Computed values

| Crystal | Space group | Case | Theory | Result |
|---|---|---|---|---|
| Cd$_{2}$ZnSSe$_{2}$ | P3m1 | (11$\bar{2}$0) surface plane, slab thickness = 10.3 Å | r²SCAN+D4 | γ$_{surf}$ 0.48 J/m2 |
| NiCo2Pt | P3m1 | - | hybrid DFT (HSE06) | electronic density of states near the Fermi level (within about 0.4 eV) 0.456 states/eV per atom; spin polarization around the Fermi energy -46.31 %; largest local magnetic moment (spin contribution) 2.114 μB |